First-principles data

* Ti3Co2Cu3 (P-62m), (10-10) surface, 11.2 Å film: HSE06 average DOS within approximately ±0.2 eV of the Fermi level 0.489 states/eV per atom
* tetragonal CaTeO$_{4}$ (I4$_{1}$/a), neutral O monovacancy, relative to the pure elements, supercell of 24 atoms: LDA (remark: doubtful: it includes the strain energy of another functional's geometry) defect formation enthalpy ΔH$_{f}$ 1.57 eV
* MgCdZn5O7 (R3m), neutral O vacancy (site 2 of 7), 42-atom cell, from the pure elements: r2SCAN+D3(BJ)-ATM defect formation enthalpy ΔH$_{f}$ 4.21 eV
* RbNaMgO$_{2}$, (001)-cut slab, approximately 9 Å thick, indexed in the unit cell of the ordered structure: r2SCAN valence band maximum below the vacuum level 3.59 eV
* Sc2HfPd3Ge3 (Amm2), (010) surface, 11.6 Å film: r2SCAN surface energy γ 1.75 J/m2
* triclinic Li$_{4}$Ga$_{4}$S$_{4}$Te$_{3}$Se (P1): PBEsol formation enthalpy -0.83 eV/atom
* tetragonal Ti$_{3}$Cu$_{2}$Al (P4/mmm), Co substituting for Cu, substitution level 1/8: PBEsol average DOS within approximately ±0.4 eV of the Fermi level 1.047 states/eV per atom, spin polarization around the Fermi energy 1.65 %, highest spin magnetic moment among all atomic sites 0.656 Bohr magnetons
* gamma TiAl, Ag substituting for Ti, substitution level 1/16: HSE06 average DOS within approximately ±0.4 eV of the Fermi level 0.565 states/eV per atom
* tetragonal Pt$_{2}$Pd$_{3}$Cu (P4/mmm), (110) face, 5.8 Å thick layer: PBEsol average DOS within approximately ±0.2 eV of the Fermi level 1.595 states/eV per atom
* hexagonal CaBSi (P-6m2), (11-20) face, 8.8 Å thick layer: PBEsol E$_{vac}$ − E$_{F}$ 3.47 eV
* Hf5NbFe4 (P4/mmm), (101) surface, 9.2 Å film: PBEsol (remark: doubtful) magnetic moment 0.13 Bohr magnetons per atom
* hexagonal TaSnSe$_{2}$ (P-6m2): rVV10 calculated band gap 0.00 eV
* rhombohedral Sc$_{4}$Pt$_{2}$Zn (R-3m), Ti substituting for Sc (11-fold site), substitution level 1/16: r2SCAN substitutional energy 0.97 eV
* hexagonal HfTiN$_{2}$ (P6$_{3}$/mmc), (11-20) face, 7.7 Å thick layer: r2SCAN average DOS within approximately ±0.2 eV of the Fermi level 0.372 states/eV per atom
* cubic CsVCl$_{6}$ (F-43m), Ge substituting for vanadium, substitution level 1/4: HSE06 calculated largest E$_{g}$ near the Fermi energy 1.772 eV, M$_{tot}$ per cell 1 Bohr magnetons, highest spin magnetic moment among all atomic sites 0.121 Bohr magnetons
* L12 NbAl$_{3}$: SCAN average DOS within approximately ±0.4 eV of the Fermi level 0.467 states/eV per atom